Computed values

formula	system	functional	remark	result
reaction H2* → 2 H* on Ru/Si-terminated CsCl-type RuSi(110) precovered with 14.4 H per nm²	slab cell with a surface area of 0.97 nm²	optB88-vdW//rev-vdW-DF2	not checked against measurements	Δ_rE for separately adsorbed species 0.16 eV
hydroxylated rutile SnO2(110) with 4.7 terminal OH and 4.7 bridging OH per nm²	reaction O-H* + O-SnBr3* → (O)2SnBr2* + HBr (later ligand exchange; following O-H* + SnBr4 → O-SnBr3* + HBr; the grafted Sn is bonded to one O and one OH of the surface), in-plane supercell area 1.29 nm²	ωB97M-V//r2SCAN+rVV10	not checked against measurements; sensitive to the slab's thickness	E_rxn to fully separated products 1.41 eV; E_rxn, adsorbed final state, no desorption 1.12 eV; desorption energy of the gaseous product 0.29 eV
Hf(NH2)F2* dissociation into HfF2* and NH2* on the Hf/N-terminated HfN(100) surface	-	RPBE//rev-vdW-DF2	this method puts whole depositions too far uphill	Δ_rE for separately adsorbed species 0.80 eV
reaction Rh(acac)(cod)* → Rh(cyclo[CCH2CH2CHCHCH2CH2CH])(acac)* + H* on Rh(211)	acac: acetylacetonate, cod: 1,5-cyclooctadiene	RPBE//rev-vdW-DF2	this method puts whole depositions too far uphill; an adsorbate's ring lies on the surface, and has nearly left its metal	Δ_rE for separately adsorbed species -0.30 eV
CH2CH2NCH2(ads) → CH2CHNCH2(ads) + H(ads) on Al-terminated Ni2Al3(10-11)	-	optB88-vdW//rev-vdW-DF2	not checked against measurements	Δ_rE for separately adsorbed species -0.34 eV
reaction Ti(N(CH3)2)3(Cp)* → Ti(CH3NCH2)(N(CH3)2)2(Cp)* + H* on Si-terminated C49-TiSi2(021) (axes a < c < b)	-	RPBE//rev-vdW-DF2	this method puts whole depositions too far uphill	Δ_rE for separately adsorbed species 0.13 eV
CHOH(ads) → HCO(ads) + H(ads) on Al-terminated NiAl(100)	-	rev-vdW-DF2	not checked against measurements	Δ_rE for separately adsorbed species -1.50 eV
hydroxylated wurtzite ZnO(0001), with 5.6 bridging OH per nm²	reaction O-SnBr3* + H2O → O-SnBr2(OH)* + HBr (co-reactant's ligand exchange; following O-H* + SnBr4 → O-SnBr3* + HBr; the grafted Sn is bonded to one O and one OH of the surface), 1.08 nm² cell	HSE06-D3(BJ)//r2SCAN+rVV10	not checked against measurements; other bonds change too; the polar slab has an unscreened field; the reference surface relaxed to a lower form	reaction energy from separated reactants to separated products 0.79 eV
Si(100)-(2×1), with one I on each dimer atom	etch step (*Si)2(*SiI)SiI + F(g) → (*Si)2SiIF + *SiI• (F• breaking the Si-Si dimer bond), 1.18 nm² cell	r2SCAN+rVV10	not checked against measurements; includes the strain of a crowded layer	reaction energy with the separated reactants as the zero of energy -3.20 eV
Ge(100)-2×1 with the dangling bond of every dimer atom saturated by one H	etch step (*Ge)2(*GeH)Ge(OH) + H2O(g) + NH3(g) → (*Ge)2Ge(OH)2 + *GeH2 + NH3(g) (H2O breaking the Ge-Ge dimer bond, with NH3 as the proton's relay), A_cell = 1.28 nm²	HSE06-D3(BJ)//r2SCAN+rVV10 with a ωB97M-V cluster correction	not checked against measurements; other bonds change too	reaction energy from separated reactants to separated products -0.29 eV; reaction energy from separated reactants to adsorbed products -0.73 eV; desorption energy of the gas-phase product 0.45 eV
bare Si0.5Ge0.5(100) with buckled dimers (p(2×2))	etch step (*Ge)2(*SiCl)GeCl → (*Ge)2GeCl2 + *Si (Cl moving from its neighbour; once the site has reacted with 1 Cl2), A_cell = 1.22 nm²	RPBE//r2SCAN+rVV10	not checked against measurements; one random arrangement of the alloy; other bonds change too; the product isn't quite the equation's	reaction energy 0.31 eV
CHCHCCH(ads) → C2H2(ads) + CHC(ads) on Ir(100)	-	r2SCAN+rVV10//rev-vdW-DF2	not checked against measurements	Δ_rE for separately adsorbed species -0.34 eV
(100) face of β-ZrF4	ligand transfer F* + TiCl4 → Cl* + TiFCl3, which hands Cl to a top Zr atom (originally bonded to 6 F; already with 2 Cl in place of as many F), 1.54 nm² slab cell	RPBE//r2SCAN+rVV10	not checked against measurements; other bonds change too	reaction energy from the separated reactants to the separated products 0.23 eV; reaction energy from the separated reactants to the adsorbed products, before desorption 0.53 eV; product desorption energy -0.31 eV
Mo(CH3)F5(ads) → MoF5(ads) + CH3(ads) on Mo(111)	-	RPBE//rev-vdW-DF2	this method puts whole depositions too far uphill	Δ_rE for separately adsorbed species -1.02 eV
CH3N* dissociation to CH3* and N* on Mo/Si-terminated t-MoSi2(110)	-	rev-vdW-DF2	not checked against measurements	Δ_rE for separately adsorbed species 0.00 eV
reaction HfF4* + SiI3* → HfF3* + SiFI3* on Si-terminated HfSi(210) (axes b < c < a)	-	rev-vdW-DF2	this method puts whole depositions too far uphill; an adsorbate has partly split	Δ_rE for separately adsorbed species 0.99 eV
CH2OH* → CHOH* + H* on Al/Ru-terminated RuAl(110)	-	RPBE//rev-vdW-DF2	not checked against measurements	Δ_rE for separately adsorbed species -0.55 eV
elementary step H2O* → OH* + H* on the Si termination of tetragonal WSi2(112) at 14.5 nm⁻² O precoverage	slab cell with a surface area of 1.24 nm²	rev-vdW-DF2	not checked against measurements; the surface itself rearranges; the layer rearranges into a higher form than its reference, and a lower one may exist; the layer rearranges into a lower form than its reference; the layer has a lower arrangement that the search missed; may include a further rebuilding of the surface	Δ_rE for separately adsorbed species -0.96 eV
amorphous GeSe2	reaction Ge-Se + HF → Ge-F + H-Se of one molecule with one Ge-Se bond, at one 2.41 Å bond picked as typical, with the attacked Ge bonded to 4 Se, and the leaving Se to 2 Ge at an angle of 103° to the bond	PBE0-D3(BJ) on r2SCAN+rVV10 geometries	the same calculation in r2SCAN+rVV10 missed its lab check on reaction energies; a learned potential made the glass; includes a lasting rearrangement of the glass	Δ_rE relative to the infinitely separated molecule and glass, negative if exoergic 0.58 eV
transfer of one hydrogen atom from SiH2I2* to the surface, leaving SiHI2*, on I-modified NiSi(111) (Ni/Si-terminated, 5.2 preadsorbed I/nm²)	slab cell with a surface area of 1.16 nm²	r2SCAN+rVV10//rev-vdW-DF2	not checked against measurements; it may split as it lands; the layer rearranges into a higher form than its reference, and a lower one may exist; an adsorbed state may be short-lived	Δ_rE for separately adsorbed species 0.02 eV
the reaction SiF2I2* → SiF2I* + I* on Si/Ti-terminated Ti5Si3(0001)	-	optB88-vdW//rev-vdW-DF2	not checked against measurements; the program warned about an electronic state; an adsorbate has partly split	Δ_rE for separately adsorbed species -1.84 eV
dried amorphous SiO2, with strained, exposed Si and 1.4 free OH per nm²	reaction O-H* + Si2Cl6 → O-Si(SiCl3)Cl2* + HCl (first ligand exchange; SiCl3 = trichlorosilyl), 1.45 nm² cell	HSE06-D3(BJ)//r2SCAN+rVV10 with a ωB97M-V cluster correction	not checked against measurements; one patch of a glass that a learned potential made	reaction energy from separated reactants to separated products -0.97 eV; reaction energy from isolated reactants to adsorbed products (before desorption) -0.72 eV
Si2N2O glass	reaction Si-N + CH3OH → Si-OCH3 + H-N of one molecule with one Si-N bond, bond selected as typical, Si–N distance 1.72 Å, first shell of 4 N for the attacked Si and 3 Si for the leaving N, Si–N–Si angles involving the bond 118°, 128°	r2SCAN on r2SCAN+rVV10 geometries	the same calculation in r2SCAN+rVV10 missed its lab check on reaction energies; a learned potential made the glass; other bonds change too; the attacked bond doesn't fully break	Δ_rE relative to the infinitely separated molecule and glass, negative if exoergic 2.46 eV
Y2O3 glass	reaction Y-O + HBr → Y-Br + H-O of one molecule with one Y-O bond, attack at the Y of one YO6 unit, on a typical 2.21 Å bond whose leaving O is shared by 4 Y at 100°, 104° and 123° to it	r2SCAN on r2SCAN+rVV10 geometries	the same calculation in r2SCAN+rVV10 missed its lab check on reaction energies; a learned potential made the glass; other bonds change too; the search is unsure in glasses with a metal; the molecule falls apart with no barrier; the attacked bond doesn't fully break	Δ_rE relative to the infinitely separated molecule and glass, negative if exoergic 0.11 eV